Calculated properties

| Crystal | Symmetry | System | expt. | Theory | Remark | Result |
|---|---|---|---|---|---|---|
| aluminum fluoride (AlF3) | Pm-3m, no. 221 | neutral H interstitial, 32-atom supercell | - | DFT (PBEsol) | - | cell spin magnetic moment 1 Bohr magnetons; maximum spin magnetic moment on a single atom 0.378 Bohr magnetons |
| intermetallic LiPdGa2 | Fm-3m, no. 225 | neutral Pd on the Ga site, 32-atom host supercell, chemical potentials taken from the elemental phases | - | r2SCAN meta-GGA | doubtful: it includes the strain energy of another functional's geometry | energy of formation -0.25 eV |
| zirconium titanium nitride (ZrTi2N3) | C2/m, no. 12 | (100) surface plane, t_film = 19.6 Å | - | DFT-LDA | - | DOS near EF (about ±0.2 eV) 0.378 states/eV per atom |
| B2 TaW | - | - | - | EAM (force field) | - | atomic volume 16.8 Å³ per atom |
| GeSc2SeTe3 | - | neutral Te vacancy (site 2 of 3) in a sheet, 28-atom cell, from the pure elements | - | MACE-MPA-0 (machine-learned potential) | - | energy of formation 3.24 eV |
| alpha-SnO | - | freestanding sheet, N = 4 layers | SnO (P4/nmm): electron affinity 3.8 eV (printed film about 4 nm thick, UPS) | rev-vdW-DF2 | - | electron affinity (EA) 3.95 eV |
| niningerite (MgS) | - | As-for-S substitution, As doping level: 12.5% | - | r²SCAN+D4 | - | cell spin magnetic moment 0.908 Bohr magnetons; maximum spin magnetic moment on a single atom 0.325 Bohr magnetons |
| Pb5S4Se | R-3m | - | - | PET-OMat-S (machine-learned potential) | - | atomic volume 27.6 Å³ per atom |